First-principles data

We ran rev-vdW-DF2 on CHCHCH(a) → CHCHC(a) + H(a) on TiN(100)-N/Ti (remark: not checked against measurements) and found that its ΔE_rxn (species adsorbed separately) is 0.70 eV.
We ran RPBE//rev-vdW-DF2 on the reaction Co(iPr-amd)* + H* → Co* + HiPr-amd* on Al/Co-terminated CoAl(110) (HiPr-amd: N,N'-diisopropylacetamidine, iPr-amd: N,N'-diisopropylacetamidinate) (remark: this method puts whole depositions too far uphill; the program warned about an electronic state; may include the slab's own magnetism) and found that its ΔE_rxn (species adsorbed separately) is 0.80 eV.
We ran r2SCAN+rVV10//rev-vdW-DF2 on the reaction CH3* → CH2* + H* on Al-terminated γ-TiAl(110) (remark: not checked against measurements; the slab's lower magnetic state isn't used) and found that its ΔE_rxn (species adsorbed separately) is -0.76 eV.
When scission of surface-bound SiHCH2CHCH2 into surface-bound CH2CHCH2 and SiH on the Ni/Si termination of NiSi(111) is calculated with r2SCAN+rVV10//rev-vdW-DF2 (remark: not checked against measurements; the surface itself rearranges), the ΔE_rxn (species adsorbed separately) is -1.01 eV.
When the reaction Al(CH3)2(Cp)* → Al(CH3)(Cp)* + CH3* on Al/Ir-terminated IrAl(110) is calculated with RPBE//rev-vdW-DF2 (remark: this method puts whole depositions too far uphill), the ΔE_rxn (species adsorbed separately) is -0.41 eV.
We ran RPBE//rev-vdW-DF2 on the reaction TiBr* + H* → Ti* + HBr* on Al-terminated Al3Ti(110) (remark: this method puts whole depositions too far uphill; the program warned about an electronic state) and found that its ΔE_rxn (species adsorbed separately) is 2.22 eV.
When breakdown of CC(O)CHC(CF2)O already adsorbed on copper (111) into CHC(CF2)O* and CCO* is calculated with optB88-vdW//rev-vdW-DF2 (remark: not checked against measurements), the ΔE_rxn (species adsorbed separately) is -0.23 eV.
When the reaction N-H* + Hf(NMe2)4 → N-Hf(NMe2)3* + HNMe2 (Hf(NMe2)4 = tetrakis(dimethylamido)hafnium) on AlN(0001) surface terminated by NH2 on three quarters of the top Al and by NH3 on the remaining quarter (cell footprint 1.00 nm²) is calculated with optB88-vdW//r2SCAN+rVV10 (remark: not checked against measurements; includes a surface proton's move; the polar slab has an unscreened field), the net reaction energy with reactants and products at infinite separation is -1.22 eV.
We ran rev-vdW-DF2//r2SCAN+rVV10 on the reaction O-H* + O-Ti(NMe2)3* → (O)2Ti(NMe2)2* + HNMe2 (later ligand exchange; following O-H* + Ti(NMe2)4 → O-Ti(NMe2)3* + HNMe2; the grafted Ti is bonded to one O of the surface) on OH-terminated anatase TiO2(001) with 4.7 terminal OH groups per nm² (cell cross-section 1.28 nm² parallel to the surface) (remark: not checked against measurements) and found that its ΔEr at the best site identified, products at infinite separation is 0.04 eV.
When the reaction cyclo[CCH2CH2CCHCH2CH2CH]* → cyclo[CCCH2CH2CCHCH2CH2]* + H* on Ir(211) is calculated with RPBE//rev-vdW-DF2 (remark: not checked against measurements), the ΔE_rxn (species adsorbed separately) is -0.87 eV.
When Cl atom transfer from adsorbed SiHCl2 to the Si-terminated (112) surface of tetragonal MoSi2, leaving SiHCl* is calculated with rev-vdW-DF2 (remark: not checked against measurements), the ΔE_rxn (species adsorbed separately) is -0.37 eV.
When the reaction Mo((CH3)3CNH)((CH3)3CN)(NH3)* → Mo((CH3)3CN)(NH3)* + (CH3)3CNH* on Mo/N-terminated β-Mo2N(001) is calculated with r2SCAN+rVV10//rev-vdW-DF2 (remark: this method puts whole depositions too far uphill; the program warned about an electronic state), the ΔE_rxn (species adsorbed separately) is 0.65 eV.
When the etch step *Hf + *OH + HF(g) + HF(g) → *Hf-F + HF(g) + H2O(g) (HF turning OH into H2O, with a second HF as the proton's relay) on hydroxylated HfO2(-111) in the monoclinic phase, with terminal OH at 2.3 per nm², bridging OH at 2.3 per nm² and H2O at 2.3 per nm² (simulation cell with a 1.31 nm² cross-section parallel to the surface) is calculated with r2SCAN+rVV10 (remark: not checked against measurements; the product is barely a minimum), the reaction energy from the separated reactants to the adsorbed products, before desorption is -2.44 eV.
When CH3NCH(ads) → CH3N(ads) + CH(ads) on ZrSi2(021) (Si termination, axis order c < a < b) is calculated with RPBE//rev-vdW-DF2 (remark: not checked against measurements), the ΔE_rxn (species adsorbed separately) is -0.81 eV.
We ran ωB97M-V//r2SCAN+rVV10 on the reaction O-Hf(C5H5)(NMe2)2* → O-Hf(C5H5)(NMeCH2)* + HNMe2 (hydrogen transfer between ligands; following O-H* + HfCp(NMe2)3 → O-Hf(C5H5)(NMe2)2* + HNMe2; the grafted Hf is bonded to one O of the surface) on α-cristobalite SiO2(101) with 4.9 single silanols per nm² (1.63 nm² cell) (remark: not checked against measurements) and found that its ΔEr at the best site identified, products at infinite separation is 1.85 eV and its ΔE(ads. products), pre-desorption reaction energy is 0.73 eV.
When H atom transfer from adsorbed WO(OH) to the Si-terminated (112) surface of tetragonal WSi2, leaving WO2* is calculated with r2SCAN+rVV10//rev-vdW-DF2 (remark: this method puts whole depositions too far uphill; the surface itself rearranges), the ΔE_rxn (species adsorbed separately) is -0.65 eV.
When *CH3C(C)C(CH2)CH2 → *CH2CCH2 + *CH3CC on the Al-terminated (100) facet of RuAl is calculated with RPBE//rev-vdW-DF2 (remark: not checked against measurements), the ΔE_rxn (species adsorbed separately) is 0.17 eV.
When the reaction Rh(C2H4)2(Cp)* → Rh(C2H4)2* + (Cp)* on Al/Rh-terminated RhAl(110) is calculated with RPBE//rev-vdW-DF2 (remark: this method puts whole depositions too far uphill), the ΔE_rxn (species adsorbed separately) is -0.77 eV.
We ran r2SCAN+rVV10//rev-vdW-DF2 on the reaction COOH* → CO2* + H* on Ru/Si-terminated CsCl-type RuSi(110) (remark: not checked against measurements) and found that its ΔE_rxn (species adsorbed separately) is 0.10 eV.
We ran HSE06-D3(BJ)//r2SCAN+rVV10 on the reaction O-H* + Mo(PhEt)2 → O-Mo(PhEt)(PhEt·H)* (Mo(PhEt)2 = bis(ethylbenzene)molybdenum) at a full inhibitor layer of ethanol (bound by EtOH + OH* → C2H5O* + H2O; 5.4 per nm²), less one molecule per cell, on amorphous Al2O3 with 7.2 OH per nm² (1.11 nm² cell) (remark: not checked against measurements; a spectator ligand has slipped on or left its metal; one patch of a glass that a learned potential made; the slab has a lower form) and found that its ΔEr for forming the adsorbed products from the non-interacting reactants is 1.52 eV.
We ran RPBE//rev-vdW-DF2 on the reaction SiH2I2* → SiHI2* + H* on Ni-terminated δ-Ni2Si(100) (axes b < a < c) (remark: not checked against measurements; an adsorbate has partly split) and found that its ΔE_rxn (species adsorbed separately) is -0.38 eV.
When the reaction Si-O + HF → Si-F + H-O of one molecule with one Si-O bond in amorphous Si44O66 cell representing SiOₓ at x = 1.5 (single bond of length 1.65 Å chosen for a low saddle-point energy, nearest neighbours 3 O and 1 Si for the attacked Si and 2 Si for the leaving O, angle at the latter 136°) is calculated with PBE0-D3(BJ) on r2SCAN+rVV10 geometries (remark: the same calculation in r2SCAN+rVV10 missed its lab check on reaction energies; the glass is a bond-switching model), the overall reaction energy from the free gas molecule and guest-free glass to the product (negative if downhill) is -0.16 eV.
When the reaction O-H* + Ru(C6H6)(chd) → O-Ru(C6H6)(chd·H)* (Ru(C6H6)(chd) = (benzene)(1,3-cyclohexadiene)ruthenium) on amorphous MoO3 with 4.1 OH/nm² (model of the native oxide on Mo) (cell footprint 1.46 nm²) is calculated with rev-vdW-DF2//r2SCAN+rVV10 (remark: not checked against measurements; one patch of a glass that a learned potential made), the ΔEr for forming the adsorbed products from the non-interacting reactants is -1.50 eV.
We ran rev-vdW-DF2 on the reaction Ru(C6H6)(tmm)* + O* → Ru(C6H6)* + CH2C(CH2)CH2O* on Ru(0001) (tmm: trimethylenemethane) (remark: this method puts whole depositions too far uphill) and found that its ΔE_rxn (species adsorbed separately) is -1.55 eV.
When the reaction SiF2CH3* → SiFCH3* + F* on Si-terminated C54-TiSi2(111) is calculated with RPBE//rev-vdW-DF2 (remark: not checked against measurements), the ΔE_rxn (species adsorbed separately) is 0.18 eV.
We ran r2SCAN+rVV10//rev-vdW-DF2 on surface decomposition of SiBrCl3* to SiCl3* + Br* on the Si termination of Mo5Si3(110) (remark: not checked against measurements) and found that its ΔE_rxn (species adsorbed separately) is -1.76 eV.
We ran rev-vdW-DF2 on the reaction CH2CHCH2O* → CHCHCH2O* + H* on Co(0001) (remark: not checked against measurements) and found that its ΔE_rxn (species adsorbed separately) is 0.05 eV.
When the etch step (*Si)GeCl3 → *SiCl + GeCl2(g) (GeCl2 leaving; once the site has reacted with 2 HCl) on Si0.5Ge0.5(100)-(2×1), with one Cl on each dimer atom (at the Ge that starts bonded to Cl at 2.15, Cl at 2.16, Cl at 2.16 and Si at 2.45 Å, whose 2.16 Å bond breaks, whose 2.45 Å bond breaks, 1.22 nm² cell) is calculated with rev-vdW-DF2//r2SCAN+rVV10 (remark: not checked against measurements; includes the strain of a crowded layer; may include the relief of strain in an etched pit; one random arrangement of the alloy), the reaction energy (to the adsorbed products, before desorption) is -0.37 eV.
We ran RPBE//rev-vdW-DF2 on the splitting of surface-bound SiH into hydrogen and silicon adatoms on the (110) face of molybdenum precovered with 6.2 bromine atoms per square nanometer (1.12 nm² of surface per periodic cell) (remark: not checked against measurements) and found that its ΔE_rxn (species adsorbed separately) is -0.01 eV.
We ran rev-vdW-DF2 on the reaction Al(N(CH3)2)(C2H5)2* → Al(C2H5)2* + N(CH3)2* on Al-terminated Al3Ta(110) (remark: this method puts whole depositions too far uphill) and found that its ΔE_rxn (species adsorbed separately) is 0.36 eV.
When the reaction Rh(CH2CHCHCH2)(Cp)* + O* → Rh(cyclo[CCHCHCHCH])(CH2CHCHCH2)* + OH* on Rh(211) is calculated with RPBE//rev-vdW-DF2 (remark: this method puts whole depositions too far uphill), the ΔE_rxn (species adsorbed separately) is -1.16 eV.
We ran RPBE//rev-vdW-DF2 on the reaction HF* → F* + H* on Si/Ti-terminated Ti5Si3(0001) (remark: not checked against measurements; the program warned about an electronic state; its magnetic state may differ from rev-vdW-DF2's) and found that its ΔE_rxn (species adsorbed separately) is -3.04 eV.